BaSrPtGe in No. 160, Al_Ge, sublattice concentration 1/7 / r2SCAN / density of states within about 0.4 eV of the Fermi level: 0.718 states/eV per atom
Hf3TiS5Se3 in No. 8, Br_Se (next to 2 Hf and 1 Ti), sublattice concentration 1/9 / rVV10 (remark: doubtful: it relaxed to a cell whose proportions differ from the given one's by over 8%) / substitution energy: -0.8 eV
Si5C in Cmc21, neutral C vacancy, 60-atom cell, C-rich / r2SCAN / formation energy: 0.5 eV
Ir3Ni5 in Cmmm, neutral Ni vacancy (site 2 of 3), 32-atom cell / HSE12 / density of states within about 0.4 eV of the Fermi level: 0.655 states/eV per atom